DFT results

crystal	space group	method	theoretical excess of the least direct gap over the band gap in mBJ [eV]
hexagonal ScAlCO	P6_3mc, No. 186	mBJ	1.07